DFT results

* gas-phase reaction La(SH)3 → La(SH)2 + SH: a collision-limit estimate on r²SCAN-D4//PBE0-D3(BJ) (remark: not checked against measurements) log10 of an upper bound on the high-pressure rate constant in s⁻¹ at 200 °C -24.2, log10 of an upper bound on the high-pressure rate constant in s⁻¹ at 300 °C -16.8, log10 of an upper bound on the high-pressure rate constant in s⁻¹ at 400 °C -11.6
* cleavage of NH2* into NH* and H* on Ru(0001) with 9.8 NH per nm² preadsorbed, supercell area of 1.02 nm²: optB88-vdW//rev-vdW-DF2 (remark: the same calculation in rev-vdW-DF2 missed its lab check on clean surfaces' barriers; the barrier may be too high, as the path starts above the reactants' lowest state) activation barrier for the back reaction starting from separately adsorbed products 1.07 eV, transition-state energy relative to that on the clean surface, both referenced to the gas phase 1.27 eV
* outward diffusion of N at the W(110) surface, the most weakly bound atom of an adsorbed layer of 5.3 N atoms/nm² (3 per cell), with the others left on the surface, from its most stable site 2.15 to 4.3 Å deep to that up to 2.15 Å deep: RPBE on rescaled rev-vdW-DF2 geometries (remark: not checked against measurements) overall electronic energy barrier (w/o ZPVE) 1.15 eV
* an O vacancy holding one H in amorphous In-Ga-Zn oxide (In:Ga:Zn = 2:1:3), charge -1, with H bonded to Zn at 1.61 Å, In at 2.11 Å, In at 2.33 Å, and 2.73 Å from the nearest O: DFT (r2SCAN) (remark: a learned potential made the glass; this method's wavenumbers just missed their lab check) maximum harmonic vibrational wavenumber of H 1578 cm⁻¹, q_Bader(H) -0.48 e
* gas-phase fragmentation of the BI anion to I⁻ and neutral B: ωB97M-V//ωB97X-D3(BJ) (remark: not checked against measurements) D(0 K) 0.98 eV
* NH2 adsorption complex on clean Ir(111), associative (non-dissociative) adsorption at 0.98 nm⁻²: r²SCAN+rVV10 (remark: this method missed its lab check) electronic adsorption energy ΔE_ads, exothermic negative -2.96 eV
* product complex of the gas-phase reaction Si(CH3)3(NHSi(CH3)3) + Si(OH)3(Si(OH)3) → Si(CH3)3(Si(OH)3) + Si(CH3)3(NHSi(OH)3), singlet; second reactant: a molecular model of an oxygen vacancy, which is an Si-Si bond; surface modeled: silica: r²SCAN-D4//ωB97X-D3(BJ) (remark: not checked against measurements) enthalpy relative to the separated reactants at 298 K -75.3 kJ mol⁻¹
* wurtzite BeO with Zn on 8.33% of the cation sites, stress-free, one quasi-random Be44Zn4O48 cell: r²SCAN+rVV10 (remark: not checked against measurements) clamped static relative permittivity perpendicular to the c axis 7.05, c-axis static dielectric constant, strain-clamped 7.86, ion-clamped dielectric constant perpendicular to c 3.05, ε_∞ parallel to c 3.10
* cyclo[C(CH2CH3)(SiI3)CHCHCHCH]* decomposition to adsorbed ethylcyclopentadienyl and SiI3* over Si-terminated CoSi2(111): r²SCAN+rVV10//rev-vdW-DF2 (remark: the same calculation in rev-vdW-DF2 missed its lab check) E_a from the adsorbed reactant 0.83 eV, transition-state energy referenced to the vapor-phase reactant 0.00 eV
* La/Na co-substituted Sr3Ti2O7 (Ruddlesden-Popper phase, 1 La and 1 Na replacing Sr in 2 f.u.), lowest arrangement found, stress-free, space group P1, the ideal Ruddlesden-Popper cell's axes a ≤ b: DFT (PBEsol) (remark: not checked against measurements; the cell is polar, so this may be a frozen ferroelectric's response; includes local shifts around the defects) P_ionic from formal oxidation states 7.2 μC/cm2
* Mg/Nb co-doped zinc-blende GaN (33.3% Mg and 16.7% Nb, as fractions of cation sites), σ = 0, single SQS configuration, Ga24Mg16Nb8N48: r²SCAN+rVV10 (remark: not checked against measurements) E − E_wz 58.8 meV per formula unit
* SnS-type monolayer SnS, under -4% biaxial strain, relaxed from a polar initial structure: r²SCAN+rVV10 (remark: not checked against measurements) calculated VBM–CBM gap 1.49 eV
* Ta (tantalum metal) (Im-3m, no. 229), Al randomly substituted for Ta, 3.0 defects per 100 lattice sites: DFT (PBEsol) typical Al–Al nearest-neighbor distance 4.72 Å, typical shortest Al–Ta distance for each Al atom 2.84 Å, typical Ta–Ta nearest-neighbor distance 2.82 Å
* surface-hydroxylated (0001) α-Al2O3 (areal density of bridging OH = 15.3 nm⁻²), Al atom (bonded to F and 2 C, and to O of the surface) of intact adsorbed AlMe2F, adsorbed at an areal density of 0.73/nm²: r²SCAN ΔSCF on r²SCAN+rVV10 geometries (remark: not checked against measurements) core-level Al 2p3/2 binding-energy shift (relative to Al bonded to F and 2 C in gaseous AlMe2F) -2.77 eV, initial-state part of the Al 2p3/2 shift (relative to Al bonded to F and 2 C in gaseous AlMe2F) -1.54 eV, final-state (screening) part of the Al 2p3/2 shift (relative to Al bonded to F and 2 C in gaseous AlMe2F) -1.23 eV
* Ti (P63/mmc), W migration by the vacancy mechanism, on Ti's site, paired with a vacancy of Ti: optB86b-vdW on r²SCAN geometries (remark: not checked against measurements) impurity–vacancy binding energy (positive if attractive) 0.12 eV
* amorphous HfO2 with 6.7 OH per nm², O atom (in CH3O3S; bonded to S, and to Hf of the surface; one of 2 alike) of reacted MeSO3H (split into CH3O3S (on Hf) and H (on O)), coverage 0.84 per nm²: PBEsol ΔSCF on r²SCAN+rVV10 geometries (remark: its lab check passed, but had no case like this; one small patch, and a learned potential made the glass; other products may be lower) O 1s XPS binding energy referred to the vacuum level of the surface before adsorption and calibrated to a single measured peak 536.26 eV, O 1s CLS relative to the substrate component 1.75 eV
* amorphous multicomponent oxide with In, Ga and Zn cations in a mole ratio of 2:2:1, Zn atom (neighbours O at 1.94, 1.97, 1.98 and 2.00 Å; nearest metal Zn at 2.94 Å; 2.9 Å from the defect) at interstitial H (charge 0; as H on metal; nearest metals Zn at 2.0 Å, Zn at 2.1 Å, Ga at 2.8 Å, Zn at 2.9 Å and Ga at 3.0 Å): DFT (r2SCAN) (remark: a learned potential made the glass; this form is never the stable one in HSE06) s-projected atomic spin population (PAW sphere) -0.001 electrons, l = 1 projected spin population in the atom's PAW augmentation sphere -0.001 electrons, d-orbital spin population in the atom's PAW sphere 0.000 electrons
* gaseous OsI4⁺, doublet, cation of: osmium tetraiodide: PBE0-D3(BJ)//ωB97X-D3(BJ) (remark: the ion may have a lower form) quartet-state electronic energy with respect to the doublet state 0.20 eV
* fluorite-type PtSn2 (Fm-3m), r2SCAN structure: PBEsol + Boltzmann transport with a constant mean free path (remark: not checked against measurements) transverse Lorentz-force magnetoresistance Δρ/ρ (mean over three axes, B × MFP = 100 T nm) 0.99 %, transverse Lorentz-force magnetoresistance Δρ/ρ (mean over three axes, B × MFP = 1000 T nm) 32 %, relative resistivity change from orbital motion in a longitudinal magnetic field, averaged over three axes at Bℓ = 100 T nm 0.47 %, relative resistivity change from orbital motion in a longitudinal magnetic field, averaged over three axes at Bℓ = 1000 T nm 7.8 %
* single ruthenium adatom on Co(0001) whose surface layer is a quarter Mo: RPBE (remark: functionals disagree on its spin; the added element's arrangement is assumed) nearest-neighbour distance to Mo at the preferred adsorption site 2.28 Å, height above the topmost atom of the clean surface at the most stable adsorption site 1.79 Å, QTAIM (Bader) charge at the minimum-energy site -0.22 e, adatom local spin magnetic moment, magnitude, by Hirshfeld analysis at the energetically most favorable site 0.66 Bohr magnetons
* SiH4 on an isolated monolayer of WSe2, associative (non-dissociative) adsorption at 0.66 nm⁻²: r²SCAN+rVV10 substrate deformation energy E_def,sub 0.00 eV, adsorbate preparation energy 0.00 eV, adsorbate-surface interaction energy E_int at the adsorbed geometry -0.18 eV, ΔE_c,nl on adsorption (nonlocal dispersion term) -0.13 eV, zero-point vibrational energy difference upon adsorption 0.02 eV, highest-frequency harmonic mode of the adsorbate 2231 cm⁻¹
* gas-phase reaction Mo(NEtMe)4 → Mo(NEtMe)3 + NEtMe: ωB97M-V//PBE0-D3(BJ) (remark: not checked against measurements) bond dissociation enthalpy, ΔH_298 275.5 kJ mol⁻¹, Gibbs free energy of reaction at 298 K and 1 bar 206 kJ mol⁻¹, Gibbs free energy of reaction at 500 K and 1 bar 157 kJ mol⁻¹, Gibbs free energy of reaction at 700 K and 1 bar 109 kJ mol⁻¹
* loss of one I atom from adsorbed SiI3OCH3 to the surface, forming SiI2OCH3* and I*, on Si-terminated TaSi2(10-12): harmonic transition-state theory on r²SCAN+rVV10//rev-vdW-DF2 (remark: the same calculation in rev-vdW-DF2 missed its lab check on barriers) log10 of the forward rate coefficient in s⁻¹ at 200 °C 9.4, log10 of the forward rate coefficient in s⁻¹ at 300 °C 10.0, log10 of the forward rate coefficient in s⁻¹ at 400 °C 10.4, base-10 logarithm of the reactive sticking coefficient at 300 °C -2.4
* bare NiAl (110) substrate, Br atom (in Br3Si; bonded to Si, and to Al of the surface) of reacted SiBr4 (split into Br3Si (on Al and Ni) and Br (on Al and Ni)), adsorbed at an areal density of 1.08/nm²: r²SCAN on r²SCAN+rVV10 geometries (remark: other products may be lower) net Bader charge of the bromine atom in the ground state -0.69 e, Br Bader charge (core-hole state, incl. hole charge) -0.07 e, Bader electrons gained by the adsorbate upon core-hole creation (overestimates the charge transfer) 0.64
* ligand-exchange intermediate for MoF6(g) + Al(CH3)2Cl(g) → MoClF5(g) + Al(CH3)2F(g), total spin 0, having both the existing and the new bonds: ωB97X-D3(BJ) relative entropy at 298 K and 1 bar (vs. separated reactants) -173.0 J/(mol K), Hirshfeld charge of the first reactant fragment -0.01 e
* the reaction SiBr3N(CH3)2* → SiBr2N(CH3)2* + Br* on Si-terminated C49-TiSi2(021) (axes a < c < b): harmonic transition-state theory on r²SCAN+rVV10//rev-vdW-DF2 (remark: the same calculation in rev-vdW-DF2 missed its lab check on barriers) log10 of the forward rate coefficient in s⁻¹ at 200 °C 6.8, log10 of the forward rate coefficient in s⁻¹ at 300 °C 7.8, log10 of the forward rate coefficient in s⁻¹ at 400 °C 8.5, log10 of the reverse rate coefficient in s⁻¹ per surface site at 300 °C, for unit coverages of the reacting species -2.9, base-10 logarithm of the reactive sticking coefficient at 300 °C -4.4
* Pt2Si (diplatinum silicide) (I4/mmm, no. 139), (211) surface, outer planes as cut: Pt/Pt/Si/Pt at depths of 0.0/0.8/1.3/1.7 Å, axes: 4.0 × 4.0 × 6.0 Å: r²SCAN+rVV10//rev-vdW-DF2 (remark: not checked against measurements) surface energy per unit area (at mid-range chemical potentials) 2.37 J/m²
* H-terminated Si(001)-(2×1), reaction SnH4(g) + H* → SnH3* + H2(g) (exchange with a surface group; the two bonds swap partners) at a surface Ge atom next to Ge, 2.36 nm² supercell: ωB97M-V//r²SCAN+rVV10 with a CCSD(T) cluster correction (remark: not checked against measurements) activation energy from the adsorbed state 2.17 eV, TS energy vs. separated reactants 1.87 eV, barrier for the back reaction of the adsorbed products 2.62 eV, overall energy barrier including desorption (largest rise from any state to a later one) 2.17 eV
* pristine Mo(110), reaction HfCl4 → HfCl4* (between the inhibitors) at a full inhibitor layer of trimethoxy(propyl)silane (bound by Si(nPr)(OMe)3 → SiC5H13O2* + CH2O* + ½ H2; 2.0 per nm²), less one molecule per cell,, surface cell area 1.54 nm²: rev-vdW-DF2//r²SCAN+rVV10 (remark: not checked against measurements) final-state energy with products adsorbed, relative to reactants at infinite separation -2.74 eV
* antiparallel bilayer of ZrSe2 with its upper layer shifted 5/12 of the cell's long diagonal from AbC CbA stacking, at +2% biaxial strain, sites lettered from the bottom, anions in capitals, AbC AcB is at 1/3: r²SCAN+rVV10 (remark: not checked against measurements) relative stacking energy (AbC AcB set to zero) 7.72 meV per unit cell, interlayer distance between facing atomic planes 3.216 Å, potential step (top vacuum minus bottom vacuum) 33.6 mV
* tetragonal (P42/nmc) Hf0.5Zr0.5O2 with Sc on 6.25% of the cation sites and compensating vacancies on 1.56% of the O sites, clamped to the polar phase's (001) plane at -3% biaxial strain, in its own lowest orientation, one quasi-random Hf15Zr15Sc2O63 cell: DFT (r2SCAN) (remark: not checked against measurements) calculated VBM–CBM gap (counting any defect levels) 4.40 eV
* the gas-phase reaction SeHI → Se + HI: transition-state theory on ωB97M(2)//PBE0-D3(BJ) (remark: not checked against measurements; the products need a change of spin) log10 of the high-pressure-limit rate constant in s⁻¹ at 200 °C -11.2, log10 of the high-pressure-limit rate constant in s⁻¹ at 300 °C -6.9, log10 of the high-pressure-limit rate constant in s⁻¹ at 400 °C -3.8